First-principles data

1. wurtzite AlN, tantalum incorporated on the aluminum sublattice (TaAl), charge +1, spin 1/2, about Cs symmetry, nucleus: Ta with 5 N at 1.96 to 2.78 Å, part of the defect and with the most spin: hybrid DFT (HSE06) (remark: transition-metal guests' couplings missed their lab check; much of the isotropic part may be the PAW potential's error; the PAW potential made test molecules' isotropic parts too large; the orbital term is left out, and may be large; the isotropic part lacks core polarization; in a test radical the isotropic part was over 25% off the all-electron value) A_iso(¹⁸¹Ta) -334 MHz
2. Hf1 O4 Zr1 in Pc, tantalum–lanthanum defect pair (TaHf–LaZr), polar orthorhombic phase, Hf and Zr in alternate (001) planes, charge -1, spin 1/2, about C1 symmetry, nucleus: Ta with 7 O at 1.93 to 2.30 Å, part of the defect and with the most spin: DD-PBE0 on HSE06 geometries (remark: transition-metal guests' couplings missed their lab check; much of the isotropic part may be the PAW potential's error; the PAW potential made test molecules' isotropic parts too large; the orbital term is left out, and may be large; the isotropic part lacks core polarization) A_iso(¹⁸¹Ta) -533 MHz
3. monoclinic HfO2 in P21/c, Sr on Hf's site next to Ta on Hf's site, charge 0, spin 1/2, about C1 symmetry, nucleus: Ta with 7 O at 1.86 to 2.23 Å, part of the defect, 3.87 Å from the atom with the most spin: PBEsol on HSE06 geometries (remark: transition-metal guests' couplings missed their lab check; the PAW potential made test molecules' isotropic parts too large; the isotropic part lacks core polarization) A_iso(¹⁸¹Ta) -0.65 MHz
4. monoclinic ZrO2 in P21/c, yttrium–tantalum defect pair (YZr–TaZr), charge +1, spin 1/2, about C1 symmetry, nucleus: Ta with 7 O at 1.91 to 2.23 Å, part of the defect, 3.71 Å from the atom with the most spin: PBEsol on HSE06 geometries (remark: transition-metal guests' couplings missed their lab check; the PAW potential made test molecules' isotropic parts too large; the isotropic part lacks core polarization) A_iso(¹⁸¹Ta) -5.90 MHz